Simulation summary

Formula & Symmetry & Method & Result \\
\hline
triclinic C$_{18}$H$_{13}$BF$_2$N$_2$O$_3$ & #2 & r²SCAN+rVV10 shifted to the HSE06 gap & long-wavelength refractive index 2.10; high-frequency dielectric constant 4.41; refractive index n (λ = 589 nm) 3.72; optical anisotropy Δn in the long-wavelength limit 0.806; birefringence value (Δn) at λ = 589 nm 3.380; photon energy hν at the 1 per micron onset of direct absorption 2.11 eV \\
rhombohedral MgIr$_4$Ga$_3$ & #166 & DFT (r2SCAN) & shear modulus μ 107 GPa; elastic modulus 278 GPa; Poisson's ratio ν 0.30; density 15 g cm⁻³; hydrostatic bulk modulus 227 GPa; universal elastic anisotropy index 0.02 \\
K2MgSiTe4 & I-42m & r²SCAN+rVV10 & calculated smallest direct gap including spin–orbit coupling (SOC) 1.52 eV \\
rhombohedral Ba$_3$SeO$_6$ & #148 & DFT (r2SCAN) & ΔE(VB1–VB2) 0.02 eV \\